PtNiGeSi (P21/m)
functional: PET-OMat-S (machine-learned potential)
bulk modulus: 142 GPa

antiperovskite Sc3InN
functional: PBE
bulk modulus: 106 GPa

Mg2CdC3N6 (C2/m, #12)
functional: PBEsol
bulk modulus: 101 GPa

AlInGa2O6 (Cm, #8)
functional: MACE-MPA-0 (machine-learned potential)
bulk modulus: 132 GPa

HfTiMo2C4 (C2/m)
functional: PET-OMAD-S (machine-learned potential)
bulk modulus: 273 GPa

Pt2Pd3 (C2/m, #12)
functional: EAM (force field)
bulk modulus: 263 GPa

TiTaSi2 (P-6m2, #187)
functional: PET-OMAD-S (machine-learned potential)
bulk modulus: 162 GPa

NaLiS2 (C2/m)
functional: PBEsol
bulk modulus: 31 GPa

Cs3HF2 (Immm, #71)
functional: PBEsol
bulk modulus: 19 GPa

FeCoN (Pmn2_1, #31)
functional: PET-OMat-S (machine-learned potential)
bulk modulus: 225 GPa

AlIn3N4 (P-43m, #215)
functional: PBEsol
bulk modulus: 151 GPa

Ru2PtNi (P4mm, #99)
functional: PBE
bulk modulus: 257 GPa

Sc4InN5 (I4/m)
functional: PET-OMAD-S (machine-learned potential)
bulk modulus: 197 GPa

RuRh3 (Pm-3m, #221)
functional: PBEsol
bulk modulus: 310 GPa

ZrSi2GeO8 (P2/m, #10)
functional: MACE-MPA-0 (machine-learned potential)
bulk modulus: 236 GPa

Al3BAs4 (P-43m, #215)
functional: PET-OMat-S (machine-learned potential)
bulk modulus: 76 GPa

TiVP4O14 (P1, #1)
functional: MACE-MPA-0+D3(BJ) (machine-learned potential)
bulk modulus: 55 GPa

L12 Pd3Pt (Pm-3m)
functional: MACE-MPA-0 (machine-learned potential)
bulk modulus: 175 GPa

ScAl2BiO6 (R3)
functional: PBEsol
bulk modulus: 168 GPa

Cu3AgBr4 (P-43m)
functional: PET-MAD-S 1.6 (machine-learned potential)
bulk modulus: 46 GPa

Be3Cu (C2/m, #12)
functional: PET-OMAD-S (machine-learned potential)
bulk modulus: 129 GPa

Ga2Al3As3Sb2 (Cm)
functional: PBE
bulk modulus: 56 GPa

Sn2Pb2SeS3 (I4/mmm, #139)
functional: PET-OMAD-S (machine-learned potential)
bulk modulus: 54 GPa

GeCSi10 (Cm, #8)
functional: PET-OMat-S (machine-learned potential)
bulk modulus: 90 GPa